First-principles data

Compound	Symmetry	Case	Functional	Maximum local magnetic moment (r2SCAN+U+V) [Bohr magnetons]
VNaSe2	R-3m	element: V	r2SCAN+U+V (U and V by linear response)	2.09
FeMnF6	C2/c	element: Mn	r2SCAN+U+V (U and V by linear response)	4.09